In-Ga-Zn oxide (amorphous, 5:1:6 metal atomic ratio), O atom (bonded to 4 In; 3.94 Å from the defect) at an O vacancy holding one H (charge -1; as H on metal; the missing O was bonded to 2 In and 2 Zn; nearest metals Zn at 1.8 Å, In at 1.9 Å, In at 1.9 Å, Zn at 2.5 Å and Zn at 3.1 Å); HSE06 on r2SCAN geometries (remark: such values missed their lab check; a learned potential made the glass; the structure isn't a minimum in HSE06; metals trap two of the electrons, and in HSE06 such forms are almost never as stable as charge +1; the sign means little, as η is near 1); quadrupole coupling C_Q of ¹⁷O -1.35 MHz
non-crystalline Ga-Zn oxide of metal composition Ga:Zn = 5:1, O atom (bonded to 3 Ga; 2.83 Å from the defect) at an O vacancy holding two H (charge +2; as one H on metal and a hydroxyl; the missing O was bonded to 3 Ga; nearest metals Ga at 1.8 Å, Ga at 1.8 Å, Ga at 2.5 Å, Ga at 3.3 Å and Ga at 3.4 Å); HSE06 on r2SCAN geometries (remark: such values missed their lab check; a learned potential made the glass); quadrupole coupling C_Q of ¹⁷O 6.55 MHz
amorphous Ga-Zn oxide (Ga:Zn = 2:1), O atom (bonded to 3 Ga; 3.48 Å from the defect) at an O vacancy (charge +2; the missing O was bonded to 2 Ga and 1 Zn; nearest metals Ga at 2.0 Å, Ga at 2.3 Å, Zn at 2.5 Å, Ga at 3.1 Å and Ga at 3.4 Å); HSE06 on r2SCAN geometries (remark: such values missed their lab check; a learned potential made the glass; includes a lasting rearrangement of the glass); quadrupole coupling C_Q of ¹⁷O 5.44 MHz
InGaZnO₄ in a low-density amorphous state at 5.24 g/cm³, O atom (bonded to 1 In, 1 Ga and 2 Zn; 3.83 Å from the defect) at interstitial H (charge +1; as a hydroxyl; nearest metals Zn at 2.5 Å, In at 2.7 Å, Zn at 3.0 Å, Zn at 3.1 Å and Ga at 3.4 Å); LAK on r2SCAN geometries (remark: such values missed their lab check; a learned potential made the glass; includes a lasting rearrangement of the glass); quadrupole coupling C_Q of ¹⁷O -1.11 MHz
In-Ga-Zn oxide (amorphous, 1:1:2 metal atomic ratio), O atom (bonded to 1 In, 1 Ga and 2 Zn; 2.77 Å from the defect) at an O vacancy holding two H (charge 0; as two H on metals; the missing O was bonded to 1 Ga and 2 Zn; nearest metals Ga at 1.9 Å, Zn at 1.9 Å, Zn at 2.1 Å, Zn at 3.1 Å and Ga at 3.3 Å); LAK on r2SCAN geometries (remark: such values missed their lab check; a learned potential made the glass); quadrupole coupling C_Q of ¹⁷O -2.56 MHz
non-crystalline Ga-Zn oxide of metal composition Ga:Zn = 1:2, O atom (bonded to 1 Ga and 2 Zn at 1.80 to 1.97 Å), defect-free, melt-quenched sample 7; r2SCAN with semicore states (remark: such values missed their lab check; a learned potential made the glass); quadrupole coupling C_Q of ¹⁷O 4.13 MHz
non-crystalline In-Zn oxide of metal composition In:Zn = 1:5, O atom (of a hydroxyl; neighbours Zn at 2.01 Å (which has 4 O), Zn at 2.14 Å (4 O), In at 2.49 Å (6 O); H at 0.976 Å; 0.98 Å from the defect) at interstitial H (charge +1; as a hydroxyl; nearest metals Zn at 2.4 Å, Zn at 2.4 Å, Zn at 2.6 Å, Zn at 2.6 Å and In at 2.7 Å); LAK on r2SCAN geometries (remark: such values missed their lab check; a learned potential made the glass); quadrupole coupling C_Q of ¹⁷O -5.80 MHz; field-gradient asymmetry η 0.03
amorphous In-Ga-Zn oxide (In:Ga:Zn = 3:1:1), O atom (bonded to 3 In; 2.76 Å from the defect) at interstitial H (charge -1; as H on metal; nearest metals Zn at 1.6 Å, In at 1.9 Å, In at 2.3 Å, Zn at 3.0 Å and Zn at 3.5 Å); LAK on r2SCAN geometries (remark: such values missed their lab check; a learned potential made the glass; usually not the lowest form at this charge); quadrupole coupling C_Q of ¹⁷O 5.16 MHz
amorphous In-Ga oxide (In:Ga = 1:1), O atom (bonded to 2 In and 1 Ga at 1.84 to 2.29 Å), defect-free, quenched sample 5; LAK on r2SCAN geometries (remark: such values missed their lab check; a learned potential made the glass); quadrupole coupling C_Q of ¹⁷O 4.66 MHz
In-Ga-Zn oxide (amorphous, 2:1:3 metal atomic ratio), O atom (bonded to 1 In, 1 Ga and 1 Zn; 2.81 Å from the defect) at interstitial H (charge +1; as a hydroxyl; nearest metals In at 2.7 Å, In at 2.8 Å, Zn at 2.8 Å, Zn at 2.8 Å and Ga at 3.1 Å); r2SCAN (remark: such values missed their lab check; a learned potential made the glass; includes a lasting rearrangement of the glass); quadrupole coupling C_Q of ¹⁷O 5.43 MHz; field-gradient asymmetry η 0.19
In-Ga-Zn oxide (amorphous, 10:1:1 metal atomic ratio), O atom (bonded to 1 In, 1 Ga and 1 Zn; 2.76 Å from the defect) at interstitial H (charge +1; as a hydroxyl; nearest metals In at 2.7 Å, In at 2.7 Å, In at 2.7 Å, In at 3.2 Å and In at 3.2 Å); LAK on r2SCAN geometries (remark: such values missed their lab check; a learned potential made the glass; the structure isn't a minimum in HSE06); quadrupole coupling C_Q of ¹⁷O -3.95 MHz
non-crystalline In-Zn oxide of metal composition In:Zn = 5:1, O atom (bonded to 4 In; 3.75 Å from the defect) at an O vacancy with one H 3.4 Å away (charge -1; as H on metal; the missing O was bonded to 3 In and 1 Zn; the metals nearest to the vacant site are In at 1.7 Å, In at 2.0 Å, In at 2.4 Å, In at 2.5 Å and Zn at 3.7 Å); LAK on r2SCAN geometries (remark: such values missed their lab check; a learned potential made the glass; the structure isn't a minimum in HSE06; it may ionize in a larger cell; metals trap two of the electrons, and in HSE06 such forms are almost never as stable as charge +1); quadrupole coupling C_Q of ¹⁷O 2.31 MHz